First-principles data

DFT-r2SCAN run on amorphous indium-zinc oxide (5:1 In:Zn), 13 O atoms (those within 4 Å of the defect) at an O vacancy (charge +2; the missing O was bonded to 2 In and 1 Zn; nearest metals Zn at 2.3 Å, In at 2.5 Å, In at 2.9 Å, Zn at 3.2 Å and In at 3.2 Å) (remark: not checked against measurements; a learned potential made the glass; without the cell's charged background, about 0.2 eV higher per unit of positive charge) finished: average initial-state O 1s core-level binding energy shift relative to the same atoms in the defect-free structure = 0.18 eV